DFT results

LiSe₄Sn₃ (space group I4/mmm) by r2SCAN+rVV10 -> shear elastic modulus 25 GPa, E 65 GPa
Co₄Fe₂GaSi (space group R3̄m) by r2SCAN -> shear elastic modulus 117 GPa, E 299 GPa
La₂Ru₂Y₃ (space group C2/m) by r2SCAN -> shear elastic modulus 23 GPa, E 60 GPa
chromium monogermanide (space group P2₁3) by r2SCAN -> shear elastic modulus 71 GPa, E 161 GPa
Ti3RhC2 (space group P63/mmc) by r2SCAN -> shear elastic modulus 96 GPa, E 251 GPa
Ca₇IrO₃₂Sn₁₆ (space group P1) by r2SCAN -> shear elastic modulus 38 GPa, E 97 GPa
Ba₇O₄₈TeW₁₆ (space group P1) by r2SCAN+U -> shear elastic modulus 37 GPa, E 99 GPa
Bi₁₂NiO₂₈Ta₃ (space group P1) by r2SCAN -> shear elastic modulus 53 GPa, E 136 GPa